- cubic Yb4Bi3 (I-43d), neutral Yb vacancy (V_Yb), supercell size: 28 atoms: HLE17 density of states within about 0.4 eV of the Fermi level 0.713 states/eV per atom
- monoclinic Hg2Zn3Se5 (Cm), Fe on the Zn site (Fe_Zn) (site 1 of 3), site fraction 1/9: DFT-r2SCAN net spin moment of the cell 4.087 μB, largest spin moment on one atom 3.461 μB
- orthorhombic Sc3InGaN5 (010) (Imm2), 9.0 Å slab: MS0 theoretical band gap 1.46 eV
- MgScAu2, (110)-cut slab, approx. thickness 9 Å, Zn instead of the outermost Au: DFT-HSE06 theoretical band gap 0.00 eV
- tetragonal Zn3Al (P4/mmm), neutral Al vacancy (V_Al), supercell size: 32 atoms: DFT-HSE06 density of states within about 0.4 eV of the Fermi level 0.242 states/eV per atom
- cubic Sc5CuS8 (F-43m), neutral S vacancy (V_S) (next to 4 Sc), 28-atom cell, chemical potentials of the pure elements: DFT-PBEsol formation energy 4.29 eV
- juangodoyite Na2CuC2O6: DFT-r2SCAN largest spin moment on one atom 0.639 μB
- CuC3NH4I (P-1): DFT (LDA) (remark: doubtful: it includes the strain energy of another functional's geometry) formation energy -0.21 eV/atom
- tetragonal Co4Pt3Pd2Ni (P4/mmm): DFT-r2SCAN volume 13.2 Å³/atom
- tetragonal HfTi2Al4 (I4/mmm), Pb on the Al site (Pb_Al), site fraction 1/16: rev-vdW-DF2 substitution energy 1.36 eV
- cubic SrAu4Sb (F-43m), neutral interstitial O (O_i), supercell size: 24 atoms: DFT-r2SCAN density of states within about 0.4 eV of the Fermi level 0.279 states/eV per atom
- rhombohedral RhAgF6 (R-3), Sb on the Ag site (Sb_Ag), site fraction 1/4: vdW-DF2 density of states within about 0.4 eV of the Fermi level 0.609 states/eV per atom, spin polarisation near the Fermi level -41.65 %, net spin moment of the cell 5.988 μB, largest spin moment on one atom 0.814 μB
- Y3IrPd2Al3 (P-62m), (10-10) surface, 12.1 Å film: DFT-PBEsol surface energy 1.47 J/m2
- monoclinic MgZrSi2O7 (C2), neutral Si vacancy (V_Si), supercell size: 33 atoms: DFT-r2SCAN mean outward shift of the defect site's first shell of neighbours 0.266 Å, largest shift of a host atom 1.075 Å
- La2RuFeSi4 (Amm2): MACE-MPA-0 (machine-learned potential) bulk modulus 107 GPa
- tetragonal Sc5IrIn4 (110) (P4/mmm), 8.9 Å slab: DFT-PBEsol (remark: doubtful) density of states within about 0.2 eV of the Fermi level 0.852 states/eV per atom
- orthorhombic Cu4Mg2SiGeSe4S4 (Amm2): MN12-SX theoretical band gap 1.71 eV
- η-Mn3N2 (I4/mmm), (110) surface, 5.9 Å film: HSEsol (remark: not the ground state) magnetic moment 2.53 μB/atom
- rhombohedral Al4Ti3O12 (R-3): DFT-HSE06 lattice constant a 4.837 Å, lattice constant c 26.09 Å, density 4.180 g/cm³, mean distance to the nearest neighbour 1.864 Å, mean distance from Ti to its 6 nearest neighbours 1.965 Å
- orthorhombic Ir5Co3 (Cmmm): r2SCAN+rVV10 density of states within about 0.4 eV of the Fermi level 1.093 states/eV per atom, spin polarisation near the Fermi level -14.67 %, largest spin moment on one atom 1.966 μB
- trigonal Ti9In3O2 (P-3m1): vdW-DF-C09 density of states within about 0.4 eV of the Fermi level 1.072 states/eV per atom
- orthorhombic BaCu2Ga5 (Immm): DFT-r2SCAN lattice constant a 4.162 Å, lattice constant b 7.121 Å, lattice constant c 10.10 Å, density 6.804 g/cm³, mean distance to the nearest neighbour 2.558 Å, shortest distance between two atoms 2.366 Å
- TiV3In2C2 (P3m1), Zr substituting for Ti, 1 in 4: DFT-r2SCAN (remark: doubtful: it includes the strain energy of another functional's geometry) substitution energy 0.43 eV
- trigonal Ge3Si3N8 (P3), Ga on the Ge site (Ga_Ge) (site 1 of 2), site fraction 1/6: DFT-PBEsol substitution energy 1.25 eV